{"formula": "BaSe2S", "sg": "P-421m, no. 113", "case": "uniaxial strain ∥ [100]: -1%", "xc": "PET-OMat-S (machine-learned potential)", "min. optical phonon freq. at Γ (imag. as negative) [1/cm]": 53.03}